Calculated properties

orthorhombic At1 Hf1 N1 in Pmmn, orthorhombic, 2D form, layer number N = 1 by r²SCAN+D3(BJ) → enthalpy of formation -1.62 eV/atom
orthorhombic Ag2 In1 in Cmcm, orthorhombic by PBEsol → enthalpy of formation -0.07 eV/atom